r²SCAN+rVV10 predicts that HgCuSbTeSe2 (Cmc2_1, No. 36) has a volume of 27.1 Å³/atom.
DFT (r2SCAN) predicts that NdH2F (Fm-3m, No. 225) has a volume of 10.4 Å³/atom.
r²SCAN+U gives Mn5CCl6 (F-43m, No. 216) (remark: the magnetic order is undecided) a largest atomic moment of 4.53 μB and a magnetisation of 0.19 T.
r²SCAN0 gives NaLiB2F8 (P2_1/c, No. 14) a volume of 11.4 Å³/atom.